{"compound": "Ga3TiO6", "space_group": "R-3m", "method": "r2SCAN+U", "crystallographic density D_x [g/cm³]": 5.14, "formation energy ΔE_cp relative to the most competing phases [meV atom⁻¹]": 210, "DOS at the Fermi level [per eV per atom]": 0.17}
{"compound": "S", "space_group": "P4/n, no. 85", "method": "rev-vdW-DF2", "crystallographic density D_x [g/cm³]": 1.89, "formation energy ΔE_cp relative to the most competing phases [meV atom⁻¹]": 21, "experiment": "S (S7): density 2.09 g/cm³"}
{"compound": "Y2Zr5O13", "space_group": "P1, no. 1", "method": "DFT (r2SCAN)", "crystallographic density D_x [g/cm³]": 5.81, "formation energy ΔE_cp relative to the most competing phases [meV atom⁻¹]": 7, "cohesive energy of the solid [eV/atom]": 7.48}
{"compound": "Nb3Ge5", "space_group": "P-4n2", "method": "DFT (r2SCAN)", "crystallographic density D_x [g/cm³]": 7.53, "formation energy ΔE_cp relative to the most competing phases [meV atom⁻¹]": 143, "cohesive energy of the solid [eV/atom]": 5.05, "DOS at the Fermi level [per eV per atom]": 0.39}
{"compound": "Fe5Ga", "space_group": "Cmmm, no. 65", "method": "DFT (r2SCAN)", "crystallographic density D_x [g/cm³]": 7.99, "formation energy ΔE_cp relative to the most competing phases [meV atom⁻¹]": 23, "cohesive energy of the solid [eV/atom]": 4.43, "DOS at the Fermi level [per eV per atom]": 0.52}
{"compound": "LuSAG (Lu3Sc2Al3O12)", "method": "DFT (r2SCAN)", "crystallographic density D_x [g/cm³]": 6.47, "formation energy ΔE_cp relative to the most competing phases [meV atom⁻¹]": 8, "cohesive energy of the solid [eV/atom]": 6.97}
{"compound": "GaSn2Sb", "space_group": "I-42m, no. 121", "method": "r2SCAN+rVV10", "crystallographic density D_x [g/cm³]": 5.63, "formation energy ΔE_cp relative to the most competing phases [meV atom⁻¹]": 24, "cohesive energy of the solid [eV/atom]": 3.27, "DOS at the Fermi level [per eV per atom]": 0.01}
{"compound": "CrSn2O6", "space_group": "Pmn2_1, no. 31", "method": "r2SCAN+U+rVV10", "crystallographic density D_x [g/cm³]": 6.38, "formation energy ΔE_cp relative to the most competing phases [meV atom⁻¹]": 47, "DOS at the Fermi level [per eV per atom]": 0.09}
{"compound": "ordered KHf0.5Ti0.5Te2", "space_group": "P2/m, no. 10", "system": "spin-restricted", "method": "DFT (r2SCAN)", "crystallographic density D_x [g/cm³]": 5.55, "cohesive energy of the solid [eV/atom]": 3.75, "DOS at the Fermi level [per eV per atom]": 0.865}
{"compound": "YAlO3", "space_group": "Cmcm, no. 63", "method": "DFT (r2SCAN)", "crystallographic density D_x [g/cm³]": 5.35, "formation energy ΔE_cp relative to the most competing phases [meV atom⁻¹]": 130, "cohesive energy of the solid [eV/atom]": 6.76, "experiment": "YAlO3 (perovskite, Pnma): density 5.35 g/cm³ (from unit-cell volume)"}
{"compound": "CrMn2Pd", "space_group": "Pmma, no. 51", "method": "DFT (r2SCAN)", "crystallographic density D_x [g/cm³]": 7.66, "formation energy ΔE_cp relative to the most competing phases [meV atom⁻¹]": 46, "cohesive energy of the solid [eV/atom]": 3.74, "DOS at the Fermi level [per eV per atom]": 0.36}
{"compound": "LaBiSnS5", "space_group": "P2/m", "method": "r2SCAN+rVV10", "crystallographic density D_x [g/cm³]": 5.70, "formation energy ΔE_cp relative to the most competing phases [meV atom⁻¹]": 32, "cohesive energy of the solid [eV/atom]": 4.32}
{"compound": "ZrSi2S6", "space_group": "P2_1/c, no. 14", "method": "r2SCAN+rVV10", "crystallographic density D_x [g/cm³]": 2.72, "formation energy ΔE_cp relative to the most competing phases [meV atom⁻¹]": 12, "cohesive energy of the solid [eV/atom]": 4.87}
{"compound": "PrCd3", "space_group": "Fm-3m", "method": "DFT-PBEsol", "crystallographic density D_x [g/cm³]": 8.52, "formation energy ΔE_cp relative to the most competing phases [meV atom⁻¹]": -5, "DOS at the Fermi level [per eV per atom]": 0.34}
{"compound": "Sr2Mg3S5", "space_group": "Pnnm, no. 58", "method": "DFT (r2SCAN)", "crystallographic density D_x [g/cm³]": 2.79, "formation energy ΔE_cp relative to the most competing phases [meV atom⁻¹]": 167, "cohesive energy of the solid [eV/atom]": 4.17}
{"compound": "Sr3Cu2O4", "space_group": "R-3m, no. 166", "method": "DFT (r2SCAN)", "crystallographic density D_x [g/cm³]": 5.77, "formation energy ΔE_cp relative to the most competing phases [meV atom⁻¹]": 275, "cohesive energy of the solid [eV/atom]": 4.66}
{"compound": "Cu2PtSi", "space_group": "P2_1/m, no. 11", "method": "DFT (r2SCAN)", "crystallographic density D_x [g/cm³]": 11.04, "formation energy ΔE_cp relative to the most competing phases [meV atom⁻¹]": 54, "cohesive energy of the solid [eV/atom]": 4.83, "DOS at the Fermi level [per eV per atom]": 0.24}
{"compound": "CeTiGe2", "space_group": "I4_1/amd, no. 141", "method": "DFT (r2SCAN)", "crystallographic density D_x [g/cm³]": 6.59, "formation energy ΔE_cp relative to the most competing phases [meV atom⁻¹]": 87, "cohesive energy of the solid [eV/atom]": 4.81, "DOS at the Fermi level [per eV per atom]": 0.73}
{"compound": "CaNb2S6", "space_group": "P-62m, no. 189", "method": "DFT (r2SCAN)", "crystallographic density D_x [g/cm³]": 3.28, "formation energy ΔE_cp relative to the most competing phases [meV atom⁻¹]": 203, "cohesive energy of the solid [eV/atom]": 4.80, "DOS at the Fermi level [per eV per atom]": 0.15}
{"compound": "Ca2FeN3", "space_group": "C2/c, no. 15", "method": "DFT (r2SCAN)", "crystallographic density D_x [g/cm³]": 3.69, "formation energy ΔE_cp relative to the most competing phases [meV atom⁻¹]": 18, "cohesive energy of the solid [eV/atom]": 4.62}
{"compound": "Ti2RuO", "space_group": "P2_1/m, no. 11", "method": "DFT (r2SCAN)", "crystallographic density D_x [g/cm³]": 6.92, "formation energy ΔE_cp relative to the most competing phases [meV atom⁻¹]": 89, "cohesive energy of the solid [eV/atom]": 6.36, "DOS at the Fermi level [per eV per atom]": 0.29}
{"compound": "NbVO5", "space_group": "P4/n, no. 85", "method": "DFT (r2SCAN)", "crystallographic density D_x [g/cm³]": 4.03, "formation energy ΔE_cp relative to the most competing phases [meV atom⁻¹]": 7, "cohesive energy of the solid [eV/atom]": 6.33}
{"compound": "Ni2Pt3", "space_group": "P-3m1, no. 164", "method": "DFT (r2SCAN)", "crystallographic density D_x [g/cm³]": 16.82, "formation energy ΔE_cp relative to the most competing phases [meV atom⁻¹]": 8, "cohesive energy of the solid [eV/atom]": 5.39, "DOS at the Fermi level [per eV per atom]": 0.45}
{"compound": "Zr2SiN4", "space_group": "P2_1/c, no. 14", "method": "DFT (r2SCAN)", "crystallographic density D_x [g/cm³]": 5.71, "formation energy ΔE_cp relative to the most competing phases [meV atom⁻¹]": 116, "cohesive energy of the solid [eV/atom]": 6.54}